Simulation summary

1. ScKF4 (P4/mmm), on the lattice of ScAgF4: r²SCAN static ε_r 10.3
2. LiInCaS₃ (C2/m): PBEsol (remark: without LO-TO splitting) highest Γ-point phonon frequency 427 cm-1